With HSE06 on r2SCAN geometries, we obtain for an In atom (bonded to 5 O; 3.74 Å from the defect) at interstitial H (charge -1; as H on metal; nearest metals Zn at 1.6 Å, In at 1.8 Å, In at 3.0 Å, Ga at 3.2 Å and In at 3.2 Å) in amorphous In-Ga-Zn oxide (In:Ga:Zn = 4:1:1) (remark: such values missed their lab check, which had only other elements; a learned potential made the glass; usually not the lowest form at this charge) a ¹¹⁵In NQCC (C_Q) of 336 MHz.

Calculations on an In atom (bonded to 6 O at 2.11 to 2.45 Å) in melt-quenched amorphous InGaZnO4 (quench rate 3 K/ps) (defect-free quenched configuration #8) with LAK on r2SCAN geometries (remark: such values missed their lab check, which had only other elements; a learned potential made the glass) yield a ¹¹⁵In NQCC (C_Q) of 228 MHz.

Calculations on an In atom (bonded to 5 O; to 6 O without the defect; 3.28 Å from the defect) at interstitial H (charge -1; as H on metal; nearest metals Ga at 1.5 Å, In at 2.3 Å, In at 2.9 Å, In at 3.1 Å and In at 3.3 Å) in amorphous phase of In-Ga-Zn-O with 2:1:1 cation stoichiometry with r2SCAN meta-GGA (remark: such values missed their lab check, which had only other elements; a learned potential made the glass; usually not the lowest form at this charge; includes a lasting rearrangement of the glass) yield a ¹¹⁵In NQCC (C_Q) of -197 MHz and a η (EFG) of 0.80.

With HSE06 on r2SCAN geometries, we obtain for an In atom (bonded to 6 O; 3.98 Å from the defect) at interstitial H (charge +1; as a hydroxyl; nearest metals Ga at 2.3 Å, In at 2.5 Å, Ga at 2.7 Å, Ga at 2.8 Å and In at 3.1 Å) in non-crystalline In-Ga oxide of metal composition In:Ga = 1:2 (remark: such values missed their lab check, which had only other elements; a learned potential made the glass) a ¹¹⁵In NQCC (C_Q) of -377 MHz.

With LAK on r2SCAN geometries, we obtain for an In atom (bonded to 5 O; 2.88 Å from the defect) at an O vacancy holding two H (charge +2; as one H on metal and a hydroxyl; the missing O was bonded to 2 In, 1 Ga and 1 Zn; nearest metals Ga at 1.8 Å, In at 2.2 Å, Zn at 2.5 Å, In at 2.5 Å and In at 3.6 Å) in amorphous phase of In-Ga-Zn-O with 2:3:1 cation stoichiometry (remark: such values missed their lab check, which had only other elements; a learned potential made the glass; the sign means little, as η is near 1) a ¹¹⁵In NQCC (C_Q) of -74 MHz.

Calculations on an In atom (bonded to 6 O at 2.09 to 2.26 Å) in amorphous In-Ga-Zn oxide (In:Ga:Zn = 10:1:1) (defect-free, quenched sample 3) with LAK on r2SCAN geometries (remark: such values missed their lab check, which had only other elements; a learned potential made the glass) yield a ¹¹⁵In NQCC (C_Q) of 147 MHz.

Calculations on an In atom (bonded to 5 O; to 6 O without the defect; 2.14 Å from the defect) at an O vacancy (charge 0; the missing O was bonded to 4 In; nearest metals In at 1.6 Å, In at 2.1 Å, In at 2.1 Å and In at 2.7 Å) in amorphous In2O3 with r2SCAN meta-GGA (remark: such values missed their lab check, which had only other elements; a learned potential made the glass; it may ionize in a larger cell) yield a ¹¹⁵In NQCC (C_Q) of 169 MHz and a η (EFG) of 0.66.

With r2SCAN meta-GGA, we obtain for an In atom (bonded to 5 O; 3.81 Å from the defect) at interstitial H (charge +1; as a hydroxyl; nearest metals Zn at 2.5 Å, In at 2.6 Å, Zn at 2.6 Å, Zn at 2.6 Å and Zn at 2.6 Å) in amorphous In-Zn oxide (In:Zn = 1:3) (remark: such values missed their lab check, which had only other elements; a learned potential made the glass) a ¹¹⁵In NQCC (C_Q) of 123 MHz and a η (EFG) of 0.78.